Calculated properties

Formula  Symmetry  Case  Method  Remark  Result
vitreous SiO2  -  one Cl2 molecule, at one cell's lowest site, centred 3.43 Å from the nearest atom of the undisturbed glass, closest contact Cl to O 2.90 Å  r2SCAN+rVV10  not checked against measurements; a learned potential made the glass  incorporation energy relative to the isolated gas species (negative if bound) -0.63 eV; solution-energy zero-point correction ΔE_ZPE 0.02 eV
clean a-InGaZnO4 slab  -  surface Zn atom (bonded to 3 O, and to N of the adsorbate; 1.6 Å below the adsorbate-free surface's top heavy atom) beside reacted SiH(NMe2)3 (split into C6H18N3Si (on O and Zn) and H (on Ga)), coverage 0.86 per nm²  r2SCAN ΔSCF on r2SCAN+rVV10 geometries  its lab check passed, but had no case like this; one small patch, and a learned potential made the glass; other products may be lower  Zn 2p3/2 binding energy shift relative to the substrate peak 0.09 eV; initial-state Zn 2p3/2 chemical shift referenced to the substrate signal 0.06 eV; Zn 2p3/2 final-state shift vs. the substrate line 0.03 eV
SiTi  Pnma  Si_Ti-V_Ti pair  r²SCAN  not checked against measurements; its lowest form is 2 × Ti vacancy plus Si interstitial; uses lower magnetic states in which it wasn't relaxed  association energy (> 0 is attractive) for 2 × Ti vacancy and Si interstitial 3.31 eV
H-capped InP(001)-2×2  -  reaction Ga(C2H5)3(g) + H* → Ga(C2H5)2* + C2H6(g) (exchange with a surface group; the molecule's C atom bonds to the surface group's H atom, and the rest of the molecule stays on the surface) at a surface P atom, one H on each dimer, 1.39 nm² cell  HSE06-D3(BJ)//r2SCAN+rVV10  not checked against measurements  ΔE‡ (from the adsorbed state) 0.95 eV; transition-state energy relative to the separated reactants -0.51 eV; reverse barrier from the adsorbed products 1.17 eV